Formula & Space group & System & Functional & Remark & γ$_{surf}$ [J/m^2] \\
\hline
Sr2Sn3O8 & C2/m & (110) surface, 5.6 Å film & rigid-ion Morse (force field) & - & 1.21 \\
SnGaBa$_2$As & P2$_1$/m & (010)-oriented surface, 6.9 Å film & HSE12 & doubtful: it includes the strain energy of another functional's geometry & 0.69 \\
Zn$_4$Pt$_2$La & P4$_2$/mnm & (100)-oriented surface, 11.3 Å film & DFT (r2SCAN) & - & 1.53 \\
CsAsH & C2/m & (010) surface, 8.5 Å film & r²SCAN+D3(BJ)+SOC & doubtful: it includes the strain energy of another functional's geometry & 0.46 \\
ScFrSe$_2$ & P6$_3$/mmc & (11$\bar{2}$0)-oriented surface, 6.0 Å film & hybrid DFT (HSE06) & - & 0.38 \\
NiPt$_6$Co$_2$ & Fmmm & (010)-oriented surface, 5.6 Å film & EAM (force field) & - & 2.46 \\
Ba2SrGe6 & Immm & (100) surface, 9.3 Å film & GAM & doubtful: it includes the strain energy of another functional's geometry & 0.50 \\
Mg$_5$S$_4$Se & I4/mmm & (100)-oriented surface, 5.6 Å film & DFT (r2SCAN) & - & 1.11 \\
Sc$_5$SiTe$_4$ & I4/m & (100)-oriented surface, 13.6 Å film & hybrid DFT (HSE06) & doubtful: it includes the strain energy of another functional's geometry & 0.86 \\
PdRbCsSe$_2$ & Imm2 & (100)-oriented surface, 7.6 Å film & HISS & doubtful: it includes the strain energy of another functional's geometry & 0.56 \\
SnZn$_3$Ca$_4$ & R$\bar{3}$m & (10$\bar{1}$0)-oriented surface, 6.0 Å film & hybrid DFT (HSE06) & doubtful: it includes the strain energy of another functional's geometry & 0.72 \\
MgCaSrAsSb & Cmc2$_1$ & (100)-oriented surface, 4.5 Å film & DFT (PBEsol) & - & 0.75 \\
NbBiBa$_2$O$_6$ & C2/m & (010)-oriented surface, 6.0 Å film & DFT (PBEsol) & - & 0.48 \\
ZnCd$_4$S$_4$Se & R3m & (11$\bar{2}$0)-oriented surface, 6.1 Å film & DFT (LDA) & doubtful: it includes the strain energy of another functional's geometry & 0.55 \\
SnZrS$_4$ & P2$_1$ & (100)-oriented surface, 6.2 Å film & r²SCAN+D3(BJ)-ATM & - & 0.34 \\
CaMgAuIn & Cmc21 & (010) surface, 10.4 Å film & DFT (r2SCAN) & - & 0.76 \\